Calculated properties

According to r²SCAN, P_{Te} in a sheet of Hf3S2Se2Te2 (1 in 6) (remark: doubtful) has a work function φ of 5.7 eV.
According to LDA, a (11-20)-oriented surface of CrMo3C2N2 (P-6m2) (7.1 Å film) (remark: doubtful) has a work function φ of 4.5 eV.